Simulation summary

compound  space group  system  method  remark  result
two-atom system of uncharged Fe and Ta in free space  -  lowest electronic state found, classical scattering by the repulsive part of the potential, by centre-of-mass energy  scalar-relativistic ωB97M-V  not checked against measurements  transport cross-section σ_tr at E = 100 eV 3.80 Å²; transport cross-section σ_tr at E = 300 eV 2.55 Å²; transport cross-section σ_tr at E = 1000 eV 1.52 Å²; transport cross-section σ_tr at E = 3000 eV 0.846 Å²
a-In–Ga–Zn–O with cation ratio In:Ga:Zn = 2:2:1  -  In atom (bonded to 6 O; 3.91 Å from the defect) at interstitial H (charge +1; as a hydroxyl; nearest metals Ga at 2.4 Å, Zn at 2.5 Å, Ga at 2.5 Å, Ga at 2.8 Å and In at 2.9 Å)  r2SCAN  such values missed their lab check, which had only other elements; a learned potential made the glass; includes a lasting rearrangement of the glass; the sign means little, as η is near 1  C_Q (e²qQ/h) of ¹¹⁵In -120 MHz; quadrupolar asymmetry parameter η_Q 0.98
a-TiO2 with a surface OH coverage of 4.1 per nm²  -  inhibitor layer of acetic acid (bound by AcOH + OH* → C2H3O2* + H2O), 1.46 nm² cell  rev-vdW-DF2//r2SCAN+rVV10  r2SCAN+rVV10 missed its lab check on layers' densities and losses; one patch of a glass that a learned potential made  reaction energy per added molecule from 0 to 0.7 per nm² -0.64 eV; reaction energy per added molecule from 0.7 to 1.4 per nm² -0.30 eV; reaction energy per added molecule from 1.4 to 2 per nm² -0.09 eV; reaction energy per added molecule from 2 to 2.7 per nm² -0.11 eV; reaction energy per added molecule from 2.7 to 3.4 per nm² -0.03 eV; reaction energy per added molecule from 3.4 to 4.1 per nm² 0.06 eV
tungsten mononitride (WN)  No. 221  dissolved Ti, rich limits set by the pure elements or spontaneous vacancies, ignoring other compounds  r2SCAN  not checked against measurements; this route is in doubt  activation energy for interstitial diffusion at equilibrium under W-rich conditions, referenced to the most stable site 6.30 eV; activation energy for interstitial diffusion at equilibrium under N-rich conditions, referenced to the most stable site 6.30 eV
gaseous TeMe⁻  -  singlet, anion of: methyltellurium  ωB97X-D3(BJ)  -  Te Hirshfeld charge -0.76 e; Hirshfeld charge on the CH₃ ligand -0.24 e
monoclinic HfO2  P21/c  W on Hf's site, charge +1, spin 1/2, about C1 symmetry, nucleus: O with 1 W at 2.05 Å and 3 Hf at 2.18 to 2.29 Å, 2.05 Å from the atom with the most spin  r2SCAN on HSE06 geometries  -  ¹⁷O quadrupole coupling constant -2.34 MHz; atomic spin population (Voronoi partitioning) 0.024 electrons
a free-standing (-201) film of 6 cation layers cut from β (C2/m) Ga2O3  -  indexed on a 12.2 × 3.0 × 5.8 Å cell, 2×1 cell, with 6 H2O taken up on each face per 45 Å² cell  r2SCAN on r2SCAN+rVV10 geometries  not checked against measurements; some molecules are loosely bound and turn easily; sensitive to the arrangement of H  absolute vacuum-level difference between the two surfaces 0.01 eV
gaseous SiH4  -  name: silane  binary-encounter-Bethe (BEB) theory on Hartree-Fock orbitals with an ωB97M-V threshold  -  maximum total electron-impact ionization cross section 5.17 Å²
dissociative attachment process e + TeO2F2 → F + TeO2F⁻ in the gas phase  -  -  CCSD(T)//ωB97X-D3(BJ)  not checked against measurements  thermodynamic threshold (T = 0 K) -0.76 eV
aqueous conversion of [Mn(NH2OH)(H2O)5]²⁺ (octahedral, sextet, ligand bound by 1 O on N, protonated at amine N) to [Mn(NH2OH)(H2O)6]²⁺ (capped trigonal prismatic, sextet, ligand bound by 1 amine N, protonated at O on N)  -  balanced by liquid water; ligand, in any protonation state: hydroxylamine  r2SCAN-D4/SMD//B3LYP-D4 with no outer waters  not checked against measurements  standard Gibbs energy change (ΔG°, 25 °C) 12.9 kJ mol⁻¹
H interstitial near the amorphous HfO2/amorphous In2O3 interface  -  2.1 Å into the amorphous In2O3 from interface 2, bonded to 1 O at charge +1, bonded to 1 In at charge -1, Fermi level at the VBM of amorphous In2O3, against H2 molecules  r2SCAN  one site in one model; includes a wider rearrangement of the stack; not converged with the cell's size; its depth differs with its charge; not checked against measurements  formation energy for a defect charge of -1 3.25 eV
a-In–Ga–Zn–O with cation ratio In:Ga:Zn = 1:1:4  -  Zn atom (bonded to 4 O; 2.90 Å from the defect) at interstitial H (charge -1; as H on metal; nearest metals Zn at 1.6 Å, Zn at 1.9 Å, Zn at 2.6 Å, Zn at 2.8 Å and Zn at 2.9 Å)  LAK on r2SCAN geometries  such values missed their lab check; a learned potential made the glass; usually not the lowest form at this charge; includes a lasting rearrangement of the glass  C_Q (e²qQ/h) of ⁶⁷Zn 23.3 MHz